r²SCAN + spin-orbit coupling run on TlBaPS4 (P21/m) finished: magnitude of the valence-band spin splitting = 0.00 meV, k-linear spin-splitting coefficient of the valence band = 0.00 eV Å, CB spin splitting = 0.00 meV, spin-splitting coefficient α for conduction electrons = 0.00 eV Å
r²SCAN + spin-orbit coupling run on K4UO2(PO4)2 (P4_2/nmc) finished: magnitude of the valence-band spin splitting = 0.00 meV, k-linear spin-splitting coefficient of the valence band = 0.00 eV Å, CB spin splitting = 0.00 meV, spin-splitting coefficient α for conduction electrons = 0.00 eV Å
r²SCAN + spin-orbit coupling run on K4P21I (Cmcm) finished: magnitude of the valence-band spin splitting = 0.00 meV, k-linear spin-splitting coefficient of the valence band = 0.00 eV Å, CB spin splitting = 0.00 meV, spin-splitting coefficient α for conduction electrons = 0.00 eV Å
r²SCAN + spin-orbit coupling run on K3YSb2O6 (P-3m1) finished: magnitude of the valence-band spin splitting = 0.00 meV, k-linear spin-splitting coefficient of the valence band = 0.00 eV Å, CB spin splitting = 0.00 meV, spin-splitting coefficient α for conduction electrons = 0.00 eV Å
r²SCAN + spin-orbit coupling run on C12H12O6P2Pb (C2/c) finished: magnitude of the valence-band spin splitting = 0.00 meV, k-linear spin-splitting coefficient of the valence band = 0.00 eV Å, CB spin splitting = 0.00 meV, spin-splitting coefficient α for conduction electrons = 0.00 eV Å
r²SCAN + spin-orbit coupling run on KLaP2Se6 (P2_1/c) finished: magnitude of the valence-band spin splitting = 0.00 meV, k-linear spin-splitting coefficient of the valence band = 0.00 eV Å, CB spin splitting = 0.00 meV, spin-splitting coefficient α for conduction electrons = 0.00 eV Å
r²SCAN + spin-orbit coupling run on magnesium gallium aluminum oxide MgGaAlO4 (P4_122) finished: magnitude of the valence-band spin splitting = 0.00 meV, CB spin splitting = 0.00 meV
r²SCAN + spin-orbit coupling run on Ba2ZrSeS3 (Immm) finished: magnitude of the valence-band spin splitting = 0.00 meV, k-linear spin-splitting coefficient of the valence band = 0.00 eV Å, CB spin splitting = 0.00 meV, spin-splitting coefficient α for conduction electrons = 0.00 eV Å
r²SCAN + spin-orbit coupling run on copper germanium sulfide (Cu2GeS3) (Fdd2) finished: magnitude of the valence-band spin splitting = 0.00 meV, CB spin splitting = 0.00 meV, spin-splitting coefficient α for conduction electrons = 0.10 eV Å
r²SCAN + spin-orbit coupling run on Cs2(HF)(HF2)Cl (Fmm2) finished: magnitude of the valence-band spin splitting = 10 meV, k-linear spin-splitting coefficient of the valence band = 0.08 eV Å, CB spin splitting = 0.00 meV
r²SCAN + spin-orbit coupling run on CsNaAg2Se2 (P-3m1) finished: magnitude of the valence-band spin splitting = 0.00 meV, k-linear spin-splitting coefficient of the valence band = 0.00 eV Å, CB spin splitting = 0.00 meV, spin-splitting coefficient α for conduction electrons = 0.00 eV Å
r²SCAN + spin-orbit coupling run on cesium rubidium potassium hydride CsRbKH3 (P2_1/m) finished: magnitude of the valence-band spin splitting = 0.00 meV, k-linear spin-splitting coefficient of the valence band = 0.00 eV Å, CB spin splitting = 0.00 meV, spin-splitting coefficient α for conduction electrons = 0.00 eV Å
r²SCAN + spin-orbit coupling run on K2Ni3S4 (Fmmm) finished: magnitude of the valence-band spin splitting = 0.00 meV, k-linear spin-splitting coefficient of the valence band = 0.00 eV Å, CB spin splitting = 0.00 meV, spin-splitting coefficient α for conduction electrons = 0.00 eV Å
r²SCAN + spin-orbit coupling run on C7H8N2O2 (Cc) finished: magnitude of the valence-band spin splitting = 1 meV, CB spin splitting = 0.00 meV
r²SCAN + spin-orbit coupling run on lanthanum copper sulfide La2CuS4 (P2_1/c) finished: magnitude of the valence-band spin splitting = 0.00 meV, k-linear spin-splitting coefficient of the valence band = 0.00 eV Å, CB spin splitting = 0.00 meV, spin-splitting coefficient α for conduction electrons = 0.00 eV Å
r²SCAN + spin-orbit coupling run on AgGaIBr3 (P1) finished: magnitude of the valence-band spin splitting = 0.00 meV, k-linear spin-splitting coefficient of the valence band = 0.09 eV Å, CB spin splitting = 0.00 meV, spin-splitting coefficient α for conduction electrons = 0.17 eV Å
r²SCAN + spin-orbit coupling run on K2CdSeS (P21/m) finished: magnitude of the valence-band spin splitting = 0.00 meV, k-linear spin-splitting coefficient of the valence band = 0.00 eV Å, CB spin splitting = 0.00 meV, spin-splitting coefficient α for conduction electrons = 0.00 eV Å
r²SCAN + spin-orbit coupling run on Sr4Ta2O9 (Pbcn) finished: magnitude of the valence-band spin splitting = 0.00 meV, k-linear spin-splitting coefficient of the valence band = 0.00 eV Å, CB spin splitting = 0.00 meV, spin-splitting coefficient α for conduction electrons = 0.00 eV Å
r²SCAN + spin-orbit coupling run on chalcostibite CuSbS2 (Pnma) finished: magnitude of the valence-band spin splitting = 0.00 meV, k-linear spin-splitting coefficient of the valence band = 0.00 eV Å, CB spin splitting = 0.00 meV, spin-splitting coefficient α for conduction electrons = 0.00 eV Å
r²SCAN + spin-orbit coupling run on ZrP2O7 (Pnnm) finished: magnitude of the valence-band spin splitting = 0.00 meV, k-linear spin-splitting coefficient of the valence band = 0.00 eV Å, CB spin splitting = 0.00 meV, spin-splitting coefficient α for conduction electrons = 0.00 eV Å
r²SCAN + spin-orbit coupling run on K2Mg[B6O7(OH)6]2·4H2O (P-1) finished: magnitude of the valence-band spin splitting = 0.00 meV, k-linear spin-splitting coefficient of the valence band = 0.00 eV Å, CB spin splitting = 0.00 meV, spin-splitting coefficient α for conduction electrons = 0.00 eV Å
r²SCAN + spin-orbit coupling run on rubidium lanthanum hafnium sulfide Rb3La3HfS8 (R-3m) finished: magnitude of the valence-band spin splitting = 0.00 meV, k-linear spin-splitting coefficient of the valence band = 0.00 eV Å, CB spin splitting = 0.00 meV, spin-splitting coefficient α for conduction electrons = 0.00 eV Å
r²SCAN + spin-orbit coupling run on K5AgCl6 (C2/m) finished: magnitude of the valence-band spin splitting = 0.00 meV, k-linear spin-splitting coefficient of the valence band = 0.00 eV Å, CB spin splitting = 0.00 meV, spin-splitting coefficient α for conduction electrons = 0.00 eV Å
r²SCAN + spin-orbit coupling run on C4H16N2O8S2Zn (C2/m) finished: magnitude of the valence-band spin splitting = 0.00 meV, k-linear spin-splitting coefficient of the valence band = 0.00 eV Å, CB spin splitting = 0.00 meV, spin-splitting coefficient α for conduction electrons = 0.00 eV Å